* tetragonal CrNb2O6 (space group P42/mnm): r²SCAN+U largest atomic magnetic moment 2.48 μB, saturation magnetic polarisation J_s 0.00 T, energy gain of the FM state over the most stable alternative spin configuration -2.3 meV per magnetic atom
* rhombohedral ScGa(BO3)2 (space group R-3): DFT (PBE) mass per unit volume 4.03 g/cc, E_hull (compound itself excluded from the hull) 0 meV/atom, cohesive energy (E_coh) 6.35 eV atom⁻¹
* BiHg3I3 (space group P31m): r²SCAN+rVV10 volume per atom 35.8 Å3/atom
* BaAu2P4 (space group Fddd): DFT (PBE) mass per unit volume 6.56 g/cc, E_hull (compound itself excluded from the hull) -39 meV/atom, cohesive energy (E_coh) 3.64 eV atom⁻¹
* MnRhSn4 (space group I422): r2SCAN meta-GGA magnetization M 0.00 μB/atom
* monoclinic TaSbIF7 (space group P21): r²SCAN+rVV10 theoretical bandgap 3.72 eV
* hexagonal PdBe3 (space group P63/mmc): r2SCAN meta-GGA mass per unit volume 5.70 g/cc, cohesive energy (E_coh) 4.18 eV atom⁻¹, density of states at the Fermi level 0.258 per eV per atom
* Cs2NbSCl5 (space group I4mm): r²SCANh volume per atom 31.4 Å3/atom
* tetragonal Pd3Cu4Be8 (space group I4/mmm): r2SCAN meta-GGA formation energy per atom -0.27 eV atom⁻¹
* BiTeI (space group P3m1): r²SCAN with spin-orbit coupling r²SCAN spin-splitting energy ΔE at the VBM 213 meV, r2SCAN Rashba coefficient α_R at the valence band maximum 2.27 eV Å, r2SCAN share of the spin texture along one axis near the VBM 50 %, overall single-axis fraction of the VBM spin texture (r2SCAN) 50 %, r2SCAN spin splitting at the conduction band minimum 284 meV
* tetragonal Pt5InAs (space group P4/mmm): r2SCAN meta-GGA volume per atom 16.4 Å3/atom
* Ba2Pt (space group P-3m1): r2SCAN meta-GGA formation energy per atom -0.72 eV atom⁻¹